Calculated properties

We ran r2SCAN+D3(BJ)-ATM on the (100) Cd2OSe surface [Cmc2_1] (t_film = 7.5 Å) and found that its electron affinity is 4.46 eV.
We ran LDA on the (110) surface of TaPd2Zn [P4/mmm] (8.0 Å film) and found that its density of states within about 0.2 eV of the Fermi level is 0.689 states/eV per atom.
When Ni substituting for Au in Y3Au2Al3 [P31m] (1 in 6) is calculated with HSE06, the density of states within about 0.4 eV of the Fermi level is 0.474 states/eV per atom.
We ran rVV10 on a Fe dopant on a Te site (site 3 of 3) in monoclinic arsenic tritelluride (1 of 18 replaced) (remark: doubtful) and found that its substitution energy is 2.02 eV.
When CsRb3Pd2Se4 [Cm] is calculated with r2SCAN, the volume is 30.4 Å³ per atom.
We ran HSE06 on a neutral Ga vacancy defect (14-fold site) in Ga3Rh4Sc [R-3m] (32-atom supercell, referenced to the pure elements) (remark: doubtful: it includes the strain energy of another functional's geometry) and found that its formation energy is 2.36 eV.
We ran PBEsol on Al4GaN2As3 [R3m] and found that its volume is 17.6 Å³ per atom.
When CaMg3 [P63/mmc] is calculated with PBEsol, the density of states within about 0.4 eV of the Fermi level is 0.610 states/eV per atom.
When NbTa3S8 [Immm] is calculated with PET-OMAD-S (machine-learned potential), the highest zone-centre vibration of the computed cell is 443.8 cm⁻¹.
We ran HSE12s on Fe4NbB2 [Cmmm] and found that its calculated band gap is 0.00 eV.
We ran HSE12s on Ni3PdGeSi3 [R3] (remark: doubtful: the average over energy may be far from the value at the Fermi level itself, and can even change the other way) and found that its density of states within about 0.4 eV of the Fermi level is 0.271 states/eV per atom.
We ran N12-SX on GaAlNa4F10 [C2/m] (remark: doubtful: it includes the strain energy of another functional's geometry) and found that its energy of mixing from Na2AlF5 and Na2GaF5 in the Immm structure is 0.619 meV/atom.
We ran r2SCAN on a neutral Ti vacancy defect (15-fold site) in V7Ti6 [R-3m] (52-atom host supercell, V-rich regime) and found that its formation energy is 3.32 eV.
When B2AsP [P-4m2] is calculated with optB88-vdW, the energy of mixing from BP and BAs in the F-43m structure is 18.17 meV/atom.
When Cu4Ca3Si2 [C2/m] is calculated with PET-OMat-S (machine-learned potential), the shear modulus (Hill average) is 23.89 GPa, the Young's modulus (Hill average) is 62.33 GPa, the Poisson's ratio (Hill average) is 0.304, the longitudinal speed of sound in a polycrystal is 4.574 km/s, the transverse speed of sound in a polycrystal is 2.426 km/s and the elastic Debye temperature is 299.6 K.
When Ga2Te3Se2 [C2/m] is calculated with HSE06+D3(BJ), the bulk modulus is 27 GPa.
When Tl2GeF6 [Fm-3m] is calculated with HSE06, the calculated widest gap near the Fermi level is 6.013 eV and the calculated gap between filled and empty levels is 6.013 eV.
When Ti2Ni2Sn [P42/mnm] is calculated with PBEsol, the volume is 14.4 Å³ per atom.
When a Hf dopant on a Nb site in NbScMg2O6 [R3] (1 of 4 replaced) is calculated with vdW-DF-C09, the calculated widest gap near the Fermi level is 3.688 eV and the calculated gap between filled and empty levels is 0.000 eV.
We ran r2SCAN+SOC on a Ge dopant on a Sn site in HgSnS2 [P-3m1] (1 of 9 replaced) (remark: doubtful: it includes the strain energy of another functional's geometry) and found that its substitution energy is 0.82 eV.
We ran HSE06 on MgSrCl4 [Cmmm] and found that its lattice constant a is 8.965 Å, its lattice constant b is 9.081 Å, its lattice constant c is 4.055 Å, its density is 2.553 g/cm³, its mean distance to the nearest neighbour is 2.581 Å and its mean distance from Mg to its 6 nearest neighbours is 2.559 Å.
We ran HSE06 on Cs2FeF4 [I4/mmm] and found that its lattice constant a is 4.392 Å, its lattice constant c is 14.49 Å, its density is 4.726 g/cm³, its mean distance to the nearest neighbour is 2.343 Å and its mean distance from Fe to its 6 nearest neighbours is 2.126 Å.
When a W dopant on a Mo site in Mo2ZrB4 [C2/m] (1 of 10 replaced) is calculated with rMS-RPBEl (remark: doubtful: it includes the strain energy of another functional's geometry), the substitution energy is 0.20 eV.
We ran r2SCAN on a neutral As vacancy (site 2 of 2) in Y8As4PSe3 [R-3m] (32-atom cell) and found that its density of states within about 0.4 eV of the Fermi level is 0.327 states/eV per atom.
When a neutral In-on-Sb antisite (site 1 of 2) in In5AsSb4 [C2/m] (30-site supercell) is calculated with SOGGA, the density of states within about 0.4 eV of the Fermi level is 0.514 states/eV per atom.
When La5P4Sb [C2/m] is calculated with PET-OMAD-S (machine-learned potential), the formation energy is -1.34 eV per atom.
When a Si dopant on a N site (6-fold site) in magnesium boron nitride [P4/mmm] (1 of 24 replaced) is calculated with mBJ (remark: doubtful: the moment doesn't fit the electron count, so bands are partly filled on this k-mesh), the net spin moment of the cell is 1.216 μB and the largest spin moment on one atom is 0.288 μB.
We ran HSE06+D3(BJ) on a sheet of NbSeTe [R3m] (2 layers) and found that its density of states within about 0.2 eV of the Fermi level is 0.805 states/eV per atom.
When PtRh3 [I4/mmm] is calculated with PET-OMat-S (machine-learned potential), the volume is 14.4 Å³ per atom.
When AgNaTe2O7 [Imma] is calculated with HSE06 (remark: doubtful), the calculated band gap is 0.85 eV.
We ran PET-OMat-S (machine-learned potential) on Ru2Te3 [R-3] and found that its formation energy is -0.11 eV per atom.
We ran r2SCAN on the (11-20) Pb5STe4 surface [R-3m] (t_film = 9.0 Å) and found that its surface energy is 0.26 J/m².